First-principles data

Within vdW-DF, a neutral zirconium vacancy (site 3 of 3) in HfZr₃S₄Se₄ [P1, no. 1] (24-atom simulation cell, with respect to the elemental phases) (remark: doubtful: it includes the strain energy of another functional's geometry) is found to have a defect formation energy of 6.78 eV.

A neutral aluminum vacancy in In₃AlSb₄ [Pm, no. 6] (32-atom simulation cell, with respect to the elemental phases) was studied in PET-OMat-S+D3(BJ) (machine-learned potential), where its defect formation energy equals 1.89 eV.

Within OFR2, a neutral yttrium antisite on the silver site in YAgAl [P6̄m2, no. 187] (36-atom simulation cell, with respect to the elemental phases) (remark: doubtful: it includes the strain energy of another functional's geometry) is found to have a defect formation energy of 1.50 eV.

A neutral nitrogen vacancy in BaPdN [P4₂/mmc, no. 131] (24-atom simulation cell, with respect to the elemental phases) was studied in PBEsol, where its defect formation energy equals 1.85 eV.